- trigonal F6 Li1 Rb1 Zr1 in P312, on the lattice of CsLiZrF6: PBEsol softest optical mode frequency at q = 0 (negative if unstable) 48.49 1/cm, orientationally averaged electronic relative permittivity εr,∞ 1.948, zero-frequency electronic refractive index (directional average) 1.395, birefringence (ne − no) -0.021